r2SCAN meta-GGA predicts that L11 PtPd (R-3m) has a volume per atom of 15 Å3/atom.